Calculated properties

BaMnO₃ [R3m, No. 160], neutral V_O defect (site 1 of 3), 30-atom cell, from the pure elements by optB88-vdW (remark: doubtful: it includes the strain energy of another functional's geometry) -> defect formation energy 3.90 eV
LaFeAl₁₁ [P1̄, No. 2], neutral V_Al defect (next to 12 Al, 1 Fe and 1 La), 26-atom cell, from the pure elements by r2SCAN -> defect formation energy 1.03 eV
La₂Cu₄AlSn₃ [P4̄m2, No. 115], neutral Al_La defect, 30-atom cell, from the pure elements by HSE06 (remark: doubtful: it includes the strain energy of another functional's geometry) -> defect formation energy 4.15 eV
TaVFe4 [F-43m], neutral Ta vacancy, 24-atom cell, from the pure elements by WC (remark: doubtful: it includes the strain energy of another functional's geometry) -> defect formation energy 3.89 eV
Bi₃NbO₇ [C222₁, No. 20], neutral V_O defect (site 3 of 5), 44-atom cell, from the pure elements by PBEsol -> defect formation energy 3.33 eV
YMnPt6 [P4/mmm], neutral Mn vacancy, 32-atom cell, from the pure elements by PBEsol -> defect formation energy 2.08 eV
YNi₂Al₂ [I4/mmm, No. 139], neutral Al_Ni defect (4-fold site), 30-atom cell, from the pure elements by MS-PBEl (remark: doubtful: it includes the strain energy of another functional's geometry) -> defect formation energy 0.49 eV
HfSn₃S₄Se₄ [P3m1, No. 156], neutral V_Sn defect (site 2 of 3), 36-atom cell, from the pure elements by PET-OMat-S+D3(BJ) (machine-learned potential) -> defect formation energy 2.98 eV
Sc₃Cu₂Zn₃ [P6̄2m, No. 189], neutral Heᵢ defect, 24-atom cell, from the pure elements by optPBE-vdW (remark: doubtful: it includes the strain energy of another functional's geometry) -> defect formation energy 1.57 eV
SrNiGe₂ [R3̄m, No. 166], neutral V_Ge defect, 32-atom cell, from the pure elements by PET-OMat-S (machine-learned potential) -> defect formation energy 1.34 eV
NbMoPt₂Al₄ [Pmm2, No. 25], neutral Nb_Mo defect, 32-atom cell, from the pure elements by r2SCAN+SOC (remark: doubtful: it includes the strain energy of another functional's geometry) -> defect formation energy -0.59 eV
ordered Cd₀.₈Zn₀.₂Te [I4̄, No. 82], neutral V_Te defect (next to 4 Cd), 30-atom cell, from the pure elements by r2SCAN -> defect formation energy 2.94 eV
CaInGe [P63/mmc], neutral Ca vacancy (next to 6 Ge), 36-atom cell, from the pure elements by PBEsol -> defect formation energy 2.54 eV
ordered MgS₀.₂₅Te₀.₇₅ [Pmm2, No. 25], neutral V_Te defect (site 1 of 2), 32-atom cell, from the pure elements by mBEEF -> defect formation energy 3.97 eV
Mg₂Cd₃ZnTe₆ [Cm, No. 8], neutral Zn_Mg defect (site 2 of 2), 36-atom cell, from the pure elements by PBEsol -> defect formation energy 0.94 eV
HfRh4Zn2Ga [P4/mmm], neutral Hf-on-Rh antisite, 32-atom cell, from the pure elements by r2SCAN -> defect formation energy 2.26 eV